DFT results

Compound, Space group, Method, Remark, Result
PtLa4PSe2, "P2/m, No. 10", r²SCAN+rVV10, "metallic, and in good metals electrons carry most of the heat", Pugh's ductility index (B/G) 2.43; longitudinal acoustic velocity 3.98 km s⁻¹; shear-wave speed cs 2.05 km s⁻¹; mean acoustic wave velocity 2.29 km s⁻¹; characteristic Debye temperature Θ 225 K; minimum lattice thermal conductivity 0.49 W/mK
BiKCs2, "P63/mmc, No. 194", r²SCAN+rVV10, -, enthalpy of formation -0.5 eV atom⁻¹